trigonal ordered MoSe₁.₅Te₀.₅ (P3m1, No. 156), +2.4% equibiaxial strain in (0001); PBE+D3(BJ); hole eff. mass (directional harmonic avg.): 0.901 m_0; E_strain: 14.11 meV atom⁻¹; mean in-plane stress (negative in compression): 4.481 GPa